Relaxed structures from a DFT study of CHOH adsorbed on Ru(10-15) precovered with 1.8 (EtCp) per nm²

They can include metastable forms and reference structures, such as a clean host or a free molecule. Learned potentials proposed many of the starting structures, and made any amorphous part.

A slab (C22H29ORu100), relaxed in rev-vdW-DF2 with the first 50 atoms held:
152
Lattice="14.2115 0 0 -6.4626 11.9131 0 0 0 25" pbc="T T F"
Ru 7.378 0.919 6
Ru 6.086 3.301 6
Ru 4.793 5.684 6
Ru 3.501 8.067 6
Ru 2.208 10.449 6
Ru 0.273 0.148 6.134
Ru -1.02 2.53 6.134
Ru -2.312 4.913 6.134
Ru -3.605 7.296 6.134
Ru -4.897 9.678 6.134
Ru 4.793 1.058 6.803
Ru 3.501 3.441 6.803
Ru 2.208 5.824 6.803
Ru 0.916 8.206 6.803
Ru -0.377 10.589 6.803
Ru 11.899 0.287 6.937
Ru 10.607 2.67 6.937
Ru 9.314 5.053 6.937
Ru 8.022 7.435 6.937
Ru 6.729 9.818 6.937
Ru 2.208 1.198 7.607
Ru 0.916 3.581 7.607
Ru -0.377 5.963 7.607
Ru -1.669 8.346 7.607
Ru -2.962 10.729 7.607
Ru 9.314 0.427 7.741
Ru 8.022 2.81 7.741
Ru 6.729 5.192 7.741
Ru 5.437 7.575 7.741
Ru 4.144 9.957 7.741
Ru -0.377 1.338 8.411
Ru -1.669 3.72 8.411
Ru -2.962 6.103 8.411
Ru -4.254 8.485 8.411
Ru -5.547 10.868 8.411
Ru 6.729 0.567 8.544
Ru 5.437 2.949 8.544
Ru 4.144 5.332 8.544
Ru 2.852 7.714 8.544
Ru 1.559 10.097 8.544
Ru 11.25 1.477 9.214
Ru 9.957 3.86 9.214
Ru 8.665 6.242 9.214
Ru 7.372 8.625 9.214
Ru 6.08 11.008 9.214
Ru 4.144 0.706 9.348
Ru 2.852 3.089 9.348
Ru 1.559 5.471 9.348
Ru 0.267 7.854 9.348
Ru -1.026 10.237 9.348
Ru 8.67 1.619 10.006
Ru 7.372 4.001 10.018
Ru 6.084 6.386 10.012
Ru 4.798 8.773 10.016
Ru 3.506 11.15 10.006
Ru 1.567 0.847 10.128
Ru 0.278 3.227 10.113
Ru -1.015 5.618 10.133
Ru -2.307 7.994 10.126
Ru -3.604 10.38 10.116
Ru 6.085 1.762 10.787
Ru 4.785 4.151 10.771
Ru 3.489 6.536 10.797
Ru 2.217 8.901 10.787
Ru 0.917 11.286 10.785
Ru 13.177 0.993 10.946
Ru 11.89 3.367 10.934
Ru 9.317 8.137 10.928
Ru 10.589 5.743 10.957
Ru 8.009 10.502 10.967
Ru 3.456 1.869 11.608
Ru 2.183 4.27 11.638
Ru 0.905 6.652 11.62
Ru -1.699 11.421 11.642
Ru 10.578 1.11 11.718
Ru 9.291 3.507 11.699
Ru 8.004 5.883 11.701
Ru 6.7 8.259 11.73
Ru -0.4 9.032 11.655
Ru 5.415 10.645 11.728
Ru 0.899 2.006 12.326
Ru -0.375 4.418 12.31
Ru -1.701 6.783 12.338
Ru -2.961 9.197 12.308
Ru -4.297 11.562 12.335
Ru 8.001 1.217 12.453
Ru 6.709 3.638 12.546
Ru 5.369 6.048 12.475
Ru 4.129 8.409 12.468
Ru 2.811 10.768 12.477
Ru 11.35 4.543 13.143
Ru 9.976 6.99 13.131
Ru 7.422 11.743 13.094
Ru 12.594 2.204 13.153
Ru 4.122 3.78 13.237
Ru 8.712 9.319 13.155
Ru 0.325 10.947 13.215
Ru 5.463 1.387 13.256
Ru 2.908 6.149 13.296
Ru 1.553 8.666 13.289
H 0.239 6.365 14.437
C 7.189 3.263 14.71
C 1.914 7.262 14.718
H 8.27 3.334 14.823
C 6.304 4.389 14.751
H 6.629 5.426 14.857
H -2.051 9.638 14.922
H 10.226 1.639 15.027
C 11.08 2.315 15.046
C 8.904 6.987 15.036
C 8.049 8.181 15.02
H 4.861 11.234 14.968
C 6.409 2.062 15.08
C 10.975 3.775 15.125
H 6.96 8.151 15.075
H 13.77 0.191 15.169
C -0.987 3.104 15.161
C 4.963 3.961 15.185
C -1.883 4.276 15.159
H 8.533 5.983 15.241
O 0.775 6.638 15.227
H -3.498 11.677 15.222
C 12.434 1.907 15.292
C 5.039 2.497 15.264
C -3.96 7.435 15.285
H 0.077 3.165 15.389
C -3.985 8.874 15.417
C 8.868 9.315 15.362
H 10.104 4.285 15.544
H 6.857 1.22 15.613
H 2.195 4.194 15.559
H -1.569 5.237 15.566
H 2.528 7.615 15.568
H -3.137 6.831 15.666
H 8.521 10.281 15.723
C 12.909 0.572 15.802
H 4.284 1.91 15.786
C -2.782 9.693 15.757
H 4.142 5.818 15.858
C 5.366 11.416 15.93
C -3.065 11.151 16.091
C 4.189 4.77 16.207
H 5.803 10.462 16.263
H -2.13 11.662 16.364
C 2.782 4.246 16.491
H -2.269 9.194 16.601
H 4.608 11.717 16.67
H 13.404 0.731 16.779
H 2.809 3.24 16.937
H -3.763 11.246 16.938
H 4.773 4.784 17.149
H 2.246 4.91 17.183

A slab (C22H29ORu100), relaxed in rev-vdW-DF2 with the first 50 atoms held:
152
Lattice="14.2115 0 0 -6.4626 11.9131 0 0 0 25" pbc="T T F"
Ru 7.378 0.919 6
Ru 6.086 3.301 6
Ru 4.793 5.684 6
Ru 3.501 8.067 6
Ru 2.208 10.449 6
Ru 0.273 0.148 6.134
Ru -1.02 2.53 6.134
Ru -2.312 4.913 6.134
Ru -3.605 7.296 6.134
Ru -4.897 9.678 6.134
Ru 4.793 1.058 6.803
Ru 3.501 3.441 6.803
Ru 2.208 5.824 6.803
Ru 0.916 8.206 6.803
Ru -0.377 10.589 6.803
Ru 11.899 0.287 6.937
Ru 10.607 2.67 6.937
Ru 9.314 5.053 6.937
Ru 8.022 7.435 6.937
Ru 6.729 9.818 6.937
Ru 2.208 1.198 7.607
Ru 0.916 3.581 7.607
Ru -0.377 5.963 7.607
Ru -1.669 8.346 7.607
Ru -2.962 10.729 7.607
Ru 9.314 0.427 7.741
Ru 8.022 2.81 7.741
Ru 6.729 5.192 7.741
Ru 5.437 7.575 7.741
Ru 4.144 9.957 7.741
Ru -0.377 1.338 8.411
Ru -1.669 3.72 8.411
Ru -2.962 6.103 8.411
Ru -4.254 8.485 8.411
Ru -5.547 10.868 8.411
Ru 6.729 0.567 8.544
Ru 5.437 2.949 8.544
Ru 4.144 5.332 8.544
Ru 2.852 7.714 8.544
Ru 1.559 10.097 8.544
Ru 11.25 1.477 9.214
Ru 9.957 3.86 9.214
Ru 8.665 6.242 9.214
Ru 7.372 8.625 9.214
Ru 6.08 11.008 9.214
Ru 4.144 0.706 9.348
Ru 2.852 3.089 9.348
Ru 1.559 5.471 9.348
Ru 0.267 7.854 9.348
Ru -1.026 10.237 9.348
Ru 8.672 1.622 10.01
Ru 7.376 4.002 10.023
Ru 6.085 6.385 10.014
Ru 4.797 8.772 10.015
Ru 3.503 11.15 10
Ru 1.566 0.842 10.13
Ru 0.277 3.23 10.114
Ru -1.01 5.615 10.13
Ru -2.306 7.999 10.113
Ru -3.607 10.384 10.126
Ru 6.083 1.763 10.787
Ru 4.784 4.15 10.766
Ru 3.49 6.536 10.796
Ru 2.216 8.899 10.789
Ru 0.916 11.283 10.785
Ru 13.18 0.987 10.941
Ru 11.883 3.358 10.943
Ru 10.584 5.748 10.949
Ru 9.321 8.13 10.931
Ru 8.004 10.504 10.964
Ru 3.459 1.872 11.616
Ru 2.175 4.272 11.642
Ru 0.905 6.652 11.623
Ru -1.702 11.418 11.642
Ru 10.579 1.116 11.714
Ru 9.303 3.499 11.721
Ru 8.003 5.889 11.712
Ru 6.697 8.261 11.726
Ru -0.392 9.03 11.654
Ru 5.413 10.636 11.717
Ru 0.902 2.034 12.316
Ru -0.423 4.414 12.329
Ru -1.689 6.767 12.325
Ru -2.955 9.193 12.306
Ru -4.293 11.552 12.337
Ru 7.998 1.222 12.45
Ru 6.703 3.629 12.538
Ru 5.367 6.044 12.479
Ru 4.131 8.405 12.467
Ru 2.812 10.771 12.482
Ru 12.595 2.212 13.146
Ru 11.309 4.586 13.085
Ru 10.004 6.973 13.137
Ru 8.732 9.3 13.144
Ru 4.121 3.77 13.237
Ru 0.321 10.94 13.215
Ru 7.397 11.764 13.152
Ru 5.472 1.375 13.271
Ru 2.909 6.146 13.296
Ru 1.551 8.656 13.294
H 0.258 6.311 14.511
H 3.706 11.699 14.519
C 7.185 3.35 14.698
C 1.93 7.257 14.728
H 8.257 3.528 14.808
C 6.191 4.383 14.783
H -1.716 9.225 14.757
H 6.417 5.449 14.885
C 0.108 0.826 15.124
C -0.56 2.14 15.125
C 6.528 2.078 15.069
C 8.915 6.986 15.077
C 8.242 8.292 15.076
C 4.909 3.824 15.225
H 8.404 6.041 15.248
H 7.171 8.41 15.249
C 12.018 0.488 15.316
C 12.239 1.908 15.296
C 5.136 2.371 15.303
O 0.823 6.608 15.271
C -3.896 7.214 15.329
C -4.955 9.291 15.307
C 6.83 11.736 15.278
H 1.157 0.704 15.396
H -0.048 3.068 15.376
H 2.11 3.944 15.43
C -3.68 8.63 15.385
H 4.816 9.649 15.377
H 7.071 1.255 15.537
C 4.237 11.74 15.509
H 11.505 2.637 15.643
H 2.565 7.615 15.56
C -2.378 9.318 15.645
H 6.971 10.718 15.634
H -3.171 6.472 15.662
H -5.1 10.306 15.674
H 4.458 1.708 15.843
H -2.563 10.399 15.762
H 3.962 5.604 15.94
H 10.059 0.48 16.129
C 4.299 10.326 16.078
C 4.038 4.542 16.236
H 3.281 9.933 16.217
C 2.641 3.943 16.397
H -1.333 7.709 16.698
H 2.686 2.905 16.762
C -1.624 8.757 16.858
H -0.699 9.328 17.021
H 4.82 10.298 17.047
H 2.041 4.527 17.109
H 4.559 4.529 17.215
H -2.236 8.816 17.77

A slab (C22H29ORu100), relaxed in rev-vdW-DF2 with the first 50 atoms held:
152
Lattice="14.2115 0 0 -6.4626 11.9131 0 0 0 25" pbc="T T F"
Ru 7.378 0.919 6
Ru 6.086 3.301 6
Ru 4.793 5.684 6
Ru 3.501 8.067 6
Ru 2.208 10.449 6
Ru 0.273 0.148 6.134
Ru -1.02 2.53 6.134
Ru -2.312 4.913 6.134
Ru -3.605 7.296 6.134
Ru -4.897 9.678 6.134
Ru 4.793 1.058 6.803
Ru 3.501 3.441 6.803
Ru 2.208 5.824 6.803
Ru 0.916 8.206 6.803
Ru -0.377 10.589 6.803
Ru 11.899 0.287 6.937
Ru 10.607 2.67 6.937
Ru 9.314 5.053 6.937
Ru 8.022 7.435 6.937
Ru 6.729 9.818 6.937
Ru 2.208 1.198 7.607
Ru 0.916 3.581 7.607
Ru -0.377 5.963 7.607
Ru -1.669 8.346 7.607
Ru -2.962 10.729 7.607
Ru 9.314 0.427 7.741
Ru 8.022 2.81 7.741
Ru 6.729 5.192 7.741
Ru 5.437 7.575 7.741
Ru 4.144 9.957 7.741
Ru -0.377 1.338 8.411
Ru -1.669 3.72 8.411
Ru -2.962 6.103 8.411
Ru -4.254 8.485 8.411
Ru -5.547 10.868 8.411
Ru 6.729 0.567 8.544
Ru 5.437 2.949 8.544
Ru 4.144 5.332 8.544
Ru 2.852 7.714 8.544
Ru 1.559 10.097 8.544
Ru 11.25 1.477 9.214
Ru 9.957 3.86 9.214
Ru 8.665 6.242 9.214
Ru 7.372 8.625 9.214
Ru 6.08 11.008 9.214
Ru 4.144 0.706 9.348
Ru 2.852 3.089 9.348
Ru 1.559 5.471 9.348
Ru 0.267 7.854 9.348
Ru -1.026 10.237 9.348
Ru 8.673 1.623 10.011
Ru 7.375 4.002 10.024
Ru 6.085 6.385 10.015
Ru 4.796 8.772 10.015
Ru 3.502 11.151 10
Ru 1.565 0.842 10.129
Ru 0.276 3.23 10.114
Ru -1.01 5.615 10.13
Ru -2.306 7.998 10.111
Ru -3.606 10.383 10.125
Ru 6.084 1.763 10.787
Ru 4.783 4.151 10.767
Ru 3.49 6.536 10.794
Ru 2.217 8.899 10.788
Ru 0.917 11.284 10.786
Ru 13.181 0.986 10.941
Ru 11.883 3.357 10.945
Ru 10.584 5.747 10.949
Ru 9.322 8.13 10.931
Ru 8.006 10.502 10.964
Ru 3.454 1.87 11.611
Ru 2.175 4.274 11.64
Ru 0.904 6.653 11.622
Ru -1.7 11.419 11.64
Ru 10.579 1.116 11.716
Ru 9.303 3.501 11.723
Ru 8.002 5.889 11.711
Ru 6.698 8.262 11.726
Ru -0.393 9.033 11.654
Ru 5.414 10.636 11.717
Ru 0.901 2.034 12.316
Ru -0.422 4.416 12.328
Ru -1.69 6.767 12.325
Ru -2.953 9.191 12.303
Ru -4.289 11.55 12.336
Ru 8.001 1.222 12.453
Ru 6.698 3.634 12.543
Ru 5.367 6.048 12.48
Ru 4.132 8.404 12.466
Ru 2.816 10.77 12.482
Ru 12.595 2.209 13.15
Ru 11.31 4.586 13.086
Ru 10.004 6.972 13.137
Ru 8.737 9.299 13.145
Ru 7.41 11.765 13.148
Ru 4.11 3.777 13.235
Ru 0.322 10.949 13.214
Ru 5.463 1.387 13.262
Ru 2.899 6.152 13.297
Ru 1.552 8.665 13.291
H 0.236 6.358 14.531
H 3.998 11.221 14.576
C 7.138 3.343 14.717
C 1.927 7.272 14.729
H 8.213 3.48 14.842
C 6.189 4.417 14.776
H -1.731 9.19 14.797
H 6.458 5.473 14.872
C 0.149 0.823 15.11
C -0.509 2.143 15.112
C 6.42 2.1 15.081
C 8.915 6.972 15.067
C 8.235 8.274 15.065
H 9.392 1.465 15.209
C 4.879 3.917 15.212
H 8.41 6.022 15.233
H 7.161 8.387 15.222
C 12.055 0.513 15.317
C 12.29 1.928 15.308
C 5.034 2.457 15.28
O 0.802 6.668 15.284
C -3.901 7.209 15.334
C -4.973 9.28 15.32
H -2.918 11.349 15.261
C 6.861 11.744 15.267
H 1.198 0.693 15.379
H 0.014 3.068 15.351
C -3.697 8.625 15.416
H 2.094 4.065 15.479
C 4.295 11.731 15.53
H 6.911 1.274 15.594
H 2.565 7.64 15.555
H 6.981 10.727 15.638
H 11.573 2.672 15.654
H -3.169 6.476 15.672
C -2.385 9.286 15.693
H -5.142 10.29 15.684
H 4.317 1.824 15.804
H 3.974 5.728 15.9
C 9.612 0.711 15.982
H 8.705 0.106 16.13
C -2.478 10.758 16.082
C 4.043 4.673 16.223
H 4.455 10.899 16.239
H -1.473 11.164 16.275
C 2.643 4.096 16.435
H -1.859 8.703 16.47
H 2.685 3.074 16.841
H 9.841 1.23 16.926
H -3.086 10.903 16.989
H 2.064 4.716 17.133
H 4.589 4.679 17.188
